Computed values

Crystal & Symmetry & Case & measured & Method & Remark & Result \\
\hline
indium disilicate & #12 & - & - & DFT (PBEsol) & - & shortest In–neighbor distance in the first coordination shell 2.124 Å; maximum first-shell In–neighbour separation r_max 2.243 Å \\
YSc4InN6 & #8 & - & - & HSE06 hybrid DFT & - & computed minimum direct energy gap 1.613 eV \\
TaNbC & Pm & - & - & WC & - & density of electronic states g(E) within roughly 0.4 eV on either side of the Fermi level 0.389 states/eV per atom \\
zirconium nitride & #194 & +0.5% uniaxial strain along [0001] & - & r2SCAN meta-GGA & - & softest optical mode frequency at q = 0 (negative if unstable) 126.9 1/cm \\
CrMoO6 & P4mm & on the lattice of WMoO6 & - & DFT (PBE) & doubtful & mean nearest-neighbour (NN) spacing 1.749 Å; average distance from the Cr site to its 5 nearest neighbors 1.800 Å \\
ordered Zr0.5Ti0.5O2 & #115 & at 3 GPa & - & DFT (PBEsol) & - & average volume per atom 10 Å3/atom \\
SnSi5 & Imm2 & -1% biaxial strain in the (001) plane & - & DFT (PBEsol) & - & maximum first-shell Sn–neighbour separation r_max 2.581 Å; lattice strain perpendicular to the (001) planes 0.822 % \\
ordered Hf0.75Zr0.25O2 & #25 & +3% biaxial strain in the (010) plane, other dimensions held & - & DFT (PBEsol) & - & direction-averaged in-plane stress σ_ip (positive for tension) 10.12 GPa \\
NaLaZr2O6 & #225 & - & - & SevenNet-0 (machine-learned potential) & - & E − E(Cm) 103.8 meV per atom \\
MgSnO3 & R32 & -1.2% uniaxial strain along [11-20] & - & DFT-LDA & - & E_strain 1.158 meV per atom; uniaxial normal stress (compression negative) -2.746 GPa \\
Sn & Pm-3m & - & Sn (α, Fd-3m): band gap 0.0 eV (0 K) & r2SCAN+rVV10 & - & computed VBM–CBM gap 0.0 eV \\
TiTaNbC3 & #156 & - & - & DFT (PBEsol) & - & length of lattice vector a 3.114 Å; lattice constant c 7.598 Å; crystallographic density D_x 9.313 g/cm³; mean nearest-neighbour (NN) spacing 2.189 Å \\
CeN2 & Fm-3m & at 6 GPa & - & DFT (PBEsol) & - & length of lattice vector a 5.391 Å; crystallographic density D_x 7.126 g/cm³; mean nearest-neighbour (NN) spacing 2.335 Å; average distance from the Ce site to its 8 nearest neighbors 2.335 Å \\
copper indium diselenide & #115 & +3% uniaxial strain along [001] & unstrained CuInSe2 (chalcopyrite, I-42d): band gap 1.02 eV (approximate) & HSE06 hybrid DFT & - & computed VBM–CBM gap 0.6 eV \\
PbSi3C & #12 & at 2 GPa & - & r2SCAN+rVV10 & - & density of electronic states g(E) within roughly 0.2 eV on either side of the Fermi level 0.185 states/eV per atom \\
Ba2ZrTiO6 & Fm-3m & +1.5% biaxial strain in the (001) plane & - & DFT-LDA & - & hole effective mass m_h* harmonically averaged over directions 1.150 mₑ; E_strain 6.932 meV per atom; direction-averaged in-plane stress σ_ip (positive for tension) 5.442 GPa \\